DFT results

r2SCAN gives the (110) surface plane of V2MoMn (space group F-43m, #216) (4.2 Å thick film) a ⟨dNN⟩ of 2.351 Å, a film thickness measured between the outermost atomic centers of 2.170 Å and a min. internuclear distance of 2.277 Å.

LDA gives YMnNiGe2 (space group I-4m2) a density of states within about 0.2 eV of the Fermi energy of 0.964 states/eV per atom, a spin polarization around the Fermi energy of -4.18 % and a largest atomic spin magnetic moment of 2.663 μB.

DD-RSH-CAM gives Ga3AlNP3 (space group Pmm2, #25) a theoretical widest gap in the density of states around EF of 1.564 eV and a theoretical gap between the highest occupied and lowest unoccupied levels of 1.564 eV.

HLE17 predicts that the (110) surface plane of Y5NiSe4 (space group I4/m, #87) (12.6 Å thick film) has a theoretical band gap of 0.00 eV.

PBEsol gives the (100) surface plane of YCu4Zn2 (space group I4/mmm, #139) (6.4 Å thick film) a density of states within about 0.2 eV of the Fermi energy of 0.472 states/eV per atom.

PBEsol predicts that a neutral silicon-on-germanium antisite defect (SiGe) in YIr6Ge3Si (space group P-6m2, #187) (33-atom cell, chemical potentials of the pure elements) has a ΔEf of -0.89 eV.

HSE06 gives a silicon-for-gallium substitution (SiGa) (site 4 of 9) in Ir2Ga9 (space group Pc, #7) (substitution level 1/36) (remark: doubtful: it includes the strain energy of another functional's geometry) a ΔE_sub of 0.35 eV.

HSEsol+SOC gives the (11-20) surface of LaYPS (space group R3m) (6.1 Å film) a theoretical band gap of 0.00 eV.

LAK predicts that a neutral C interstitial in TiNb2WAl12 (space group Cmm2) (48-atom cell, from the pure elements) (remark: doubtful: it includes the strain energy of another functional's geometry) has a ΔEf of 1.77 eV.

r2SCAN+rVV10 predicts that the (100) surface plane of SrPtAuSn2 (space group P4/nmm, #129) (9.4 Å thick film) (remark: doubtful) has a density of states within about 0.2 eV of the Fermi energy of 0.504 states/eV per atom.

r2SCAN predicts that SnGeO3 (space group R-3, #148) (remark: doubtful: differences from other cells or methods may come from unequal k-meshes, smearings or other settings) has an electron effective mass m* of 0.90 m_0.

GAM predicts that Sn7Ge2Si5 (space group R3m) has a density of states within about 0.4 eV of the Fermi energy of 0.091 states/eV per atom.

HSE06 gives Os2B3 (space group P6_3/mmc, #194) (remark: doubtful: it includes the strain energy of another functional's geometry) a formation energy per atom of -0.32 eV per atom.

LDA gives the (100) surface plane of TiMo6 (space group Fmmm, #69) (7.8 Å thick film) a work function φ of 4.27 eV.

r2SCAN gives Co3PdZr2Si4 (space group C222, #21) a transverse acoustic velocity vT in polycrystalline form of 3.905 km/s and a Debye temperature (elastic) of 538.2 K.

PBEsol gives the (010) surface plane of double perovskite La2NiTiO6 (8.3 Å thick film) a largest atomic spin magnetic moment of 1.520 μB.

HSE06 predicts that PdZn3 (space group Pm-3m, #221) has a density of states within about 0.2 eV of the Fermi energy of 0.236 states/eV per atom and a Fermi-surface average of vF of 14.07 10⁵ m/s.

LDA gives a (100) surface slab of HfGeTe (t ≈ 10 Å, outermost Ge atoms replaced with Pb) a density of states within about 0.2 eV of the Fermi energy of 0.356 states/eV per atom.

r2SCAN gives MgCr5Te3Se5 (space group Cm, #8) a spin polarization around the Fermi energy of 95.70 % and a largest atomic spin magnetic moment of 3.631 μB.

HSE06 predicts that a neutral selenium vacancy defect (VSe) (site 8 of 8) in a sheet of ordered Hf0.8Zr0.2Se1.6Te0.4 (30-atom cell, chemical potentials of the pure elements) (remark: doubtful: it includes the strain energy of another functional's geometry) has a ΔEf of 3.79 eV.

r2SCAN predicts that a neutral zinc vacancy defect (VZn) (8-fold site) in Ba2Pt3Zn6 (space group P31m, #157) (periodic cell with 33 atoms) has a density of states within about 0.4 eV of the Fermi energy of 0.358 states/eV per atom.

r2SCAN+D3(BJ) predicts that a nanosheet of AlBiSe (space group P2_1/m, #11) (2L) has an energy of cleavage of 0.27 J/m².

PBEsol predicts that Pd2Ni2AgIn5 (space group P3m1) has a density of states within about 0.4 eV of the Fermi energy of 0.429 states/eV per atom.

HSE06 predicts that Cu3AgGe2S6 (space group P1, #1) (remark: doubtful: it includes the strain energy of another functional's geometry) has an E_mix (ref. Cu2GeS3 and Ag2GeS3, both Imm2) of 10.08 meV atom⁻¹.

r2SCAN predicts that an oxygen-for-nitrogen substitution (ON) (next to 3 Hf, 1 Sc and 2 Zr) in ScHf2ZrN4 (space group P2/m, #10) (substitution level 1/16) has a lattice constant a of 5.548 Å, a b lattice parameter of 3.204 Å, a unit-cell parameter c of 5.560 Å, a mean dopant-site bond length (CN = 6) of 2.339 Å and an atomic volume change ΔΩ/Ω0 of 0.075 %.

LDA (VWN) gives a neutral gold-on-indium antisite defect (AuIn) in AuCu4In (space group F-43m, #216) (periodic cell with 24 atoms) a density of states within about 0.4 eV of the Fermi energy of 0.334 states/eV per atom.

HSE06 predicts that the (010) surface plane of Mg2HgSe3 (space group Cc, #9) (6.4 Å thick film) has a specific surface energy of 0.35 J/m².

HISS+SOC predicts that the (0001) surface plane of CsMo3S3 (space group P6_3/m, #176) (4.4 Å thick film) has an electron affinity (EA) of 3.62 eV.

PBEsol+D3(BJ) gives Mg7CuSi4 (space group P-1, #2) (close dopant pair) (remark: doubtful: it includes the strain energy of another functional's geometry) a pair interaction energy (negative = attractive) of -0.112 eV.

r2SCAN gives an indium-for-antimony substitution (InSb) in Ca5Sb3 (space group P6_3/mcm, #193) (substitution level 1/12) a lattice constant a of 9.095 Å, a unit-cell parameter c of 6.965 Å, a mean dopant-site bond length (CN = 11) of 3.453 Å and an atomic volume change ΔΩ/Ω0 of 0.784 %.

vdW-DF3-opt1 gives Ag8Si (space group C2/m, #12) (remark: doubtful) a density of states within about 0.4 eV of the Fermi energy of 0.269 states/eV per atom.

LDA predicts that TiNb3Si2 (space group Fmm2) (remark: doubtful: it includes the strain energy of another functional's geometry) has an E_mix (ref. Ti2Si and Nb2Si, both I4/mcm) of -14.81 meV atom⁻¹.